First-principles data

When LaAg3AuIn (space group R3m) is calculated with r2SCAN+D3(BJ) (remark: doubtful: it includes the strain energy of another functional's geometry), the enthalpy of mixing ΔH_mix from the F-43m end members LaAg4In and LaAu4In is -24.75 meV/atom.